## exchange reaction Pt(CH2CHCH2)2(g) + AlH3(g) → PtH(CH2CHCH2)(g) + AlH2(CH2CHCH2)(g)
ωB97X-D3(BJ) results
r(Pt–C) of the reacting bond in the first reactant: 2.11 angstrom
Mayer bond order of the reacting Pt-C bond in the first reactant: 1.77
atomic charge of Pt in the first reactant from Hirshfeld population analysis: 0.27 e
length of the reacting Al–H bond in the second reactant: 1.59 angstrom
Mayer bond order of the reacting Al-H bond in the second reactant: 0.95
Hirshfeld partial charge on the Al atom of the second reactant: 0.49 e